1. HfZrTi2S8 in P1: PW91 (remark: doubtful) electron band mass 2.00 m_e
2. Al3As2Sb in I-4m2: PBEsol theoretical largest spacing between adjacent energy levels near the Fermi level 1.086 eV, theoretical ε(lowest unoccupied) − ε(highest occupied) 1.086 eV
3. hafnium oxide, film with its surfaces parallel to the (100) planes, approx. thickness 10 Å, Se instead of the outermost O: PBE electron affinity 4.75 eV
4. InGaPSb in Pm: MACE-MPA-0 (machine-learned potential) ΔE_f -0.17 eV per atom